Computed values

Within GGA-PBEsol, the point defect S_O in Sr3AlO4H (space group I4/mcm, tetragonal) (1/16 substitution) is found to have a calculated maximum bandgap in the neighbourhood of the Fermi energy of 4.002 eV and a calculated energy gap between occupied and unoccupied states of 4.002 eV.
Sc5AgSe8 (space group I-4m2, tetragonal) was studied in HSE, where its calculated maximum bandgap in the neighbourhood of the Fermi energy equals 2.069 eV and its calculated energy gap between occupied and unoccupied states equals 2.069 eV.
The point defect Br_O in Ba2OTe (space group P4/nmm, tetragonal) (1/8 substitution) was studied in HSE, where its calculated maximum bandgap in the neighbourhood of the Fermi energy equals 2.227 eV, its net spin magnetic moment per cell equals 1 Bohr magnetons and its maximum local spin moment equals 0.013 Bohr magnetons. Experimentally, undoped Ba2OTe (P4/nmm) has an optical gap of 3.0 eV (approximate value).
S substituting for Te in BeCd3Te4 (space group P-43m) (1 in 16) was studied in WC, where its calculated maximum bandgap in the neighbourhood of the Fermi energy equals 1.016 eV and its calculated energy gap between occupied and unoccupied states equals 1.016 eV.
ordered CdS0.5Se0.5 (space group Pmm2, orthorhombic) was studied in AM05, where its calculated maximum bandgap in the neighbourhood of the Fermi energy equals 0.707 eV and its calculated energy gap between occupied and unoccupied states equals 0.707 eV.
The point defect O_i[0] in KTaO3 (potassium tantalum oxide) (space group Pm-3m, cubic) (40-atom host supercell) was studied in HSE, where its calculated maximum bandgap in the neighbourhood of the Fermi energy equals 3.143 eV and its calculated energy gap between occupied and unoccupied states equals 3.143 eV. Experiment gives undoped KTaO3 (perovskite, Pm-3m) a band gap of 3.5 eV (approximate).
Within OFR2, the point defect Cd_Ga (site 2 of 3) in ordered In0.4Ga0.6P0.6As0.4 (space group Cm, monoclinic) (1/9 substitution) is found to have a calculated maximum bandgap in the neighbourhood of the Fermi energy of 0.442 eV and a calculated energy gap between occupied and unoccupied states of 0.000 eV.
The point defect Ta_Y (6-fold site) in Y2VO5 (space group C2/c, monoclinic) (1/8 substitution) was studied in HISS (remark: doubtful), where its calculated maximum bandgap in the neighbourhood of the Fermi energy equals 3.296 eV.
Within DD-RSH-CAM, the point defect In_Ta in NiTa2O6 (nickel tantalate) (space group P42/mnm, tetragonal) (1/8 substitution) is found to have a calculated maximum bandgap in the neighbourhood of the Fermi energy of 2.838 eV, a calculated energy gap between occupied and unoccupied states of 1.573 eV, a net spin magnetic moment per cell of 6 Bohr magnetons and a maximum local spin moment of 1.846 Bohr magnetons.
The point defect Ir_Y in rock-salt yttrium mononitride (1/16 substitution) was studied in HSE, where its calculated maximum bandgap in the neighbourhood of the Fermi energy equals 1.797 eV and its calculated energy gap between occupied and unoccupied states equals 1.797 eV. As measured, undoped YN (Fm-3m) has a band gap of 1.5 eV.
Within HSE, the point defect v_O[0] (site 1 of 4) in Mg2V2O7 (magnesium pyrovanadate) (space group C2/c, monoclinic) (44-atom host supercell) is found to have a calculated maximum bandgap in the neighbourhood of the Fermi energy of 2.893 eV and a calculated energy gap between occupied and unoccupied states of 2.893 eV.
The point defect Fe_Ge in rhombohedral germanium monotelluride (12.5% Fe doping) was studied in r2SCANh, where its calculated maximum bandgap in the neighbourhood of the Fermi energy equals 0.374 eV, its calculated energy gap between occupied and unoccupied states equals 0.000 eV, its net spin magnetic moment per cell equals 4 Bohr magnetons and its maximum local spin moment equals 3.430 Bohr magnetons. Experiment gives undoped GeTe (R3m) an optical gap of 0.5 eV.
The point defect S_Br (2-fold site) in Rb2NaScBr6 (space group I4/m, tetragonal) (1/30 substitution) was studied in revM06 (remark: doubtful), where its calculated maximum bandgap in the neighbourhood of the Fermi energy equals 3.339 eV.
ordered Sc0.5Al0.5N (space group Pm, monoclinic) was studied in HSE, where its calculated maximum bandgap in the neighbourhood of the Fermi energy equals 4.444 eV and its calculated energy gap between occupied and unoccupied states equals 4.444 eV.
The point defect V_La[0] (site 2 of 3) in La3YO6 (space group P-6m2, hexagonal) (30-atom host supercell) was studied in HSE, where its calculated maximum bandgap in the neighbourhood of the Fermi energy equals 2.990 eV, its calculated energy gap between occupied and unoccupied states equals 0.000 eV, its net spin magnetic moment per cell equals 3 Bohr magnetons and its maximum local spin moment equals 0.381 Bohr magnetons.
ordered Sn0.1875Si0.8125 (space group Cm, monoclinic) was studied in HSE, where its calculated maximum bandgap in the neighbourhood of the Fermi energy equals 0.455 eV and its calculated energy gap between occupied and unoccupied states equals 0.455 eV.